Computed values

| compound | case | functional | remark | internuclear distance r(S–S), attacked atom to leaving atom [Å] | distance of the molecule's oxygen atom from the attacked sulfur atom [Å] | d(O_molecule–H_transferred) [Å] | distance d(S–H) between the leaving and transferred atoms [Å] |
|---|---|---|---|---|---|---|---|
| glassy GeS2 | reaction S-S + H2O → S-OH + H-S of one molecule with one S-S bond, at one 2.05 Å bond picked for a low product, with the attacked S bonded to 2 S, and the leaving S to 1 S and 1 Ge at an angle of 98° to the bond, in the product | r²SCAN+rVV10 | a learned potential made the glass | 3.36 | 1.65 | 5.40 | 1.35 |